{"formula": "arsenic triselenide", "sg": "C2/m, monoclinic", "case": "interstitial B atom, Δμi = 0 for all elements, relative to the elemental phases", "xc": "r2SCAN+rVV10 with HSE06 band edges", "remark": "a lower state may be missing; not checked against measurements", "formation energy with the Fermi level at midgap [eV]": 0.53, "favoured charge state with the Fermi energy at the middle of the band gap [e]": 1}
{"formula": "Ba2Bi3", "sg": "Immm, orthorhombic", "case": "r2SCAN-relaxed structure, a < b < c", "xc": "PBEsol + Boltzmann transport with a constant mean free path", "remark": "the same calculation in r2SCAN missed its lab check; without dispersion, so weakly bound layers or chains may lie too far apart; so anisotropic that a polycrystal's value can lie far from the mean", "apparent carrier density 1/(e·abs(⟨RH⟩)) at 295 K [×10²² cm⁻³]": 0.516, "μ_Hall/ℓ (T = 295 K, MFP ℓ in nm) [cm2/V·s]": 4.57}
{"formula": "monoclinic zirconia", "sg": "P21/c, monoclinic", "case": "Hf-on-Zr substitution complexed with an interstitial H atom, charge +1, C1 symmetry, local vibrational mode: the 2nd highest of 2, a bend or wag of H across its bond to O", "xc": "PBEsol at r2SCAN's lattice", "harmonic wavenumber [cm⁻¹]": 908}
{"formula": "vanadium disilicide", "sg": "P6222, hexagonal", "case": "vanadium vacancy", "xc": "r2SCAN + dilute-defect thermodynamics", "remark": "this method missed its lab check on diffusion in compounds", "effective formation energy at 300 °C in the stoichiometric crystal [eV]": 2.09, "effective formation energy at 300 °C with 0.2 at.% excess Si [eV]": 0.00, "effective formation energy at 300 °C with 0.2 at.% excess V [eV]": 3.47}
{"formula": "decomposition of surface-bound AlF2 to surface-bound AlF and fluorine adatom on Ru(0001)", "xc": "optB88-vdW//rev-vdW-DF2", "remark": "this method puts whole depositions too far uphill", "ΔE of reaction with adsorbates at infinite separation [eV]": 0.81}
{"formula": "adsorbed AlCl3 on the Si0.5Ge0.5(100)-2×1 surface with singly Cl-terminated dimers (one Cl per dimer atom)", "case": "molecularly adsorbed at 0.82 per nm²", "xc": "ωB97M-V//r2SCAN+rVV10", "remark": "not checked against measurements; one random arrangement of the alloy", "binding energy relative to ½ Al2Cl6 (negative = more stable than ½ Al2Cl6) [eV]": 0.02}
{"formula": "bare TiN(100) surface", "case": "MoCl5 adsorbed on a full inhibitor layer of 3-hexyne (bound by hexyne → C6H9* + ½ H2; 2.8 per nm²), 1.78 nm² surface unit cell", "xc": "rev-vdW-DF2//r2SCAN+rVV10", "remark": "not checked against measurements", "molecular adsorption energy (negative if bound) [eV]": -1.98}
{"formula": "ferroelectric orthorhombic hafnium oxide", "case": "B-on-Hf substitution", "xc": "r2SCAN with HSE06 band edges + a polaron self-interaction correction", "remark": "a charge may not be stable; such peaks were too low in GaN; this method missed its lab check on levels", "emission maximum assuming radiative electron capture by a center of charge 0 [eV]": 3.70}
{"formula": "adsorbate-free W (110) facet", "case": "surface W atom (bonded to 10 W, and to Si of the adsorbate; level with the adsorbate-free surface's top heavy atom) beside reacted SiMe3Cl (split into C3H9Si (on W) and Cl (on W)), coverage = 0.88/nm2", "xc": "r2SCAN ΔSCF on r2SCAN+rVV10 geometries", "remark": "its lab check passed, but had no case like this; other products may be lower", "W 4f7/2 binding energy (referenced to the Fermi level, calibrated to one measured line) [eV]": 31.05, "W 4f7/2 relative binding energy (substrate line set to zero) [eV]": -0.34, "W 4f7/2 CLS in the initial-state approximation, relative to the substrate peak [eV]": -0.23, "W 4f7/2 XPS shift due to final-state effects, measured from the substrate's own peak [eV]": -0.11}
{"formula": "amorphous In-Ga-Zn-O (In:Ga:Zn = 5:1:3)", "case": "O atom (neighbours Ga at 1.85 Å (which has 5 O), In at 2.12 Å (5 O), In at 2.12 Å (4 O); 3.27 Å from the defect) at an O vacancy (charge +1; the missing O was bonded to 3 In and 1 Zn; nearest metals In at 1.9 Å, In at 2.1 Å, In at 2.7 Å, Zn at 2.7 Å and In at 3.6 Å)", "xc": "LAK on r2SCAN geometries", "remark": "a learned potential made the glass; it may ionize in a larger cell; this form is never the stable one in HSE06", "l = 0 component of the spin population in the atom's PAW augmentation sphere [electrons]": 0.004, "p-orbital spin population in the atom's PAW sphere [electrons]": 0.053}
{"formula": "Rh(CH2CHCH2)(CH2CHCH) adsorbate on Si-terminated RhSi(011) with the MnP structure (lattice axes b < a < c)", "xc": "rev-vdW-DF2", "remark": "some starts fell apart, so it may be short-lived", "total net Bader charge summed over the adsorbate atoms [e]": -1.47, "adsorbate-induced work function change, one adsorbate per 1.58 nm² [eV]": -0.43, "maximum harmonic vibrational wavenumber of the adsorbate [cm⁻¹]": 3105}
{"formula": "a-InGaZnO4 (low density, 5.53 g/cc)", "case": "O atom (neighbours Ga at 1.84 Å (which has 4 O), In at 2.10 Å (4 O), In at 2.14 Å (4 O); 3.48 Å from the defect) at an O vacancy (charge 0; the missing O was bonded to 3 In and 1 Zn; nearest metals In at 1.7 Å, Zn at 2.0 Å, In at 2.5 Å, In at 2.9 Å and In at 2.9 Å)", "xc": "LAK on r2SCAN geometries", "remark": "such values missed their lab check; a learned potential made the glass", "¹⁷O quadrupolar coupling constant C_Q [MHz]": 5.32, "EFG tensor asymmetry": 0.24}
{"formula": "gas-phase dissociation AlMe2(OH2)⁺ → AlMe2⁺ + H2O", "xc": "ωB97M-V//ωB97X-D3(BJ)", "remark": "not checked against measurements", "reaction energy for dissociation at 0 K [eV]": 1.70}
{"formula": "pair of neutral Ar and Tl atoms in vacuum", "case": "lowest electronic state found, head-on collision, vs. center-of-mass energy", "xc": "scalar-relativistic Hartree-Fock", "remark": "not checked against measurements; lacks spin-orbit coupling, which matters here", "closest-approach distance at 1 eV [Å]": 2.563, "closest-approach distance at 3 eV [Å]": 2.195, "closest-approach distance at 10 eV [Å]": 1.812, "closest-approach distance at 30 eV [Å]": 1.484, "closest-approach distance at 100 eV [Å]": 1.146}
{"formula": "cubic Y2O3", "sg": "Ia-3", "case": "N on O's site, charge 0, spin 1/2, about C1 symmetry, nucleus: Y with 5 O at 2.26 to 2.32 Å and 1 N at 2.29 Å, 2.29 Å from the atom with the most spin", "xc": "DD-PBE0 on HSE06 geometries", "net unpaired spin inside the atomic Voronoi polyhedron [electrons]": -0.006}
{"formula": "elementary step HCOOH* + * → HCO* + OH* on Rh(111)", "xc": "rev-vdW-DF2", "remark": "not checked against measurements", "ΔE of reaction with adsorbates at infinite separation [eV]": -0.04}
{"formula": "boundary in a bicrystal of WC-type MoP twinned on (10-11)", "xc": "r²SCAN", "remark": "not checked against measurements", "GB energy [J m⁻²]": 0.954, "interfacial excess volume per unit area [Å]": 0.06}
{"formula": "TiCl4 adsorbed on Cl-terminated Ge(100)-(2×1) with one Cl per dimer atom", "case": "molecularly adsorbed at 0.78 per nm²", "xc": "ωB97M-V//r2SCAN+rVV10", "remark": "not checked against measurements", "ΔE_ads (negative means binding) [eV]": -0.33}
{"formula": "pair of neutral In and Ta atoms in vacuum", "case": "lowest electronic state found, relative to the separated-atom limit", "xc": "scalar-relativistic CCSD(T)", "remark": "not checked against measurements; lacks spin-orbit coupling, which matters here", "E_int at R = 1.1 Å [eV]": 173.2, "E_int at R = 1.2 Å [eV]": 114.0, "E_int at R = 1.3 Å [eV]": 75.66, "E_int at R = 1.4 Å [eV]": 50.56, "E_int at R = 1.5 Å [eV]": 33.97, "E_int at R = 1.6 Å [eV]": 22.88}
{"formula": "amorphous gallium-zinc oxide (1:2 Ga:Zn)", "case": "O atom (bonded to 2 Ga and 1 Zn; 3.35 Å from the defect) at interstitial H (charge +1; as a hydroxyl; nearest metals Ga at 2.4 Å, Zn at 2.5 Å, Zn at 2.6 Å, Ga at 2.8 Å and Zn at 3.1 Å)", "xc": "r²SCAN", "remark": "such values missed their lab check; a learned potential made the glass", "¹⁷O quadrupolar coupling constant C_Q [MHz]": 3.82, "EFG tensor asymmetry": 0.79}
{"formula": "iridium", "sg": "Fm-3m, cubic", "case": "stretched along [211], otherwise unconstrained", "xc": "r²SCAN", "elastic strain energy per atom under a tensile strain of 1% [meV atom⁻¹]": 2.7, "elastic strain energy per atom under a tensile strain of 2.5% [meV atom⁻¹]": 15.9, "elastic strain energy per atom under a tensile strain of 5% [meV atom⁻¹]": 58.9}
{"formula": "CH3CH2CH3 on the silicon-terminated PtSi(011) surface, Miller index referred to axes b < a < c", "xc": "rev-vdW-DF2", "longest carbon-carbon bond length in the adsorbate [Å]": 1.53}
{"formula": "wz-AlN with a cation-site Y concentration of 33.3%", "case": "no applied stress, one quasirandom Al32Y16N48 supercell, lowest-energy route found for polarity inversion of 48 f.u., path unconstrained", "xc": "r²SCAN", "remark": "not checked against measurements", "polarization reversal barrier [meV per formula unit]": 23.8}
{"formula": "ordered Hf0.5Zr0.5O2", "sg": "Pc, monoclinic", "case": "Al-on-Zr substitution, polar orthorhombic phase, Hf and Zr in alternate (001) planes, charge 0, spin 1/2, about C1 symmetry, nucleus: O with 1 Al at 1.97 Å, 1 Hf at 2.35 Å and 1 Zr at 2.47 Å, with the most spin", "xc": "HSE06", "remark": "a lower, rearranged state exists", "¹⁷O principal hyperfine coupling constant (smallest in magnitude) [MHz]": 73.0, "oxygen-17 hyperfine interaction tensor eigenvalue with the middle absolute value [MHz]": 73.3, "oxygen-17 hyperfine interaction tensor eigenvalue farthest from zero [MHz]": -299, "core-polarization contribution to the ¹⁷O isotropic hyperfine coupling constant [MHz]": 106}